## clean (0001) surface of ruthenium, reaction RuO4 → RuO3* + O* at a full inhibitor layer of methanethiol (bound by MeSH → CH3S* + ½ H2; 6.3 per nm²), less one molecule per cell,, 1.57 nm² surface unit cell
r²SCAN+rVV10 results
remark: not checked against measurements; from a constrained structure, not a true saddle; the inhibitors move aside, over an unknown barrier
ETS relative to the separated reactants: -3.83 eV
ΔETS, inhibited minus uninhibited surface, each at its best site: 1.43 eV

## reaction Ti(CH3CH(CH3)O)4* → Ti(CH3CH(CH3)O)3(CH3C(CH3)O)* + H* on Si-terminated C54-TiSi2(111)
harmonic transition-state theory on r²SCAN+rVV10//rev-vdW-DF2 results
remark: the same calculation in rev-vdW-DF2 missed its lab check on barriers; DFT didn't follow the whole path
base-10 logarithm of the forward reaction rate constant in s⁻¹ at 200 °C: 2.3
base-10 logarithm of the forward reaction rate constant in s⁻¹ at 300 °C: 4.1
base-10 logarithm of the forward reaction rate constant in s⁻¹ at 400 °C: 5.4
log10 of the reverse reaction rate per site in s⁻¹ at unit coverages and 300 °C: 9.3
log10 of the reactive sticking coefficient at 300 °C: -0.4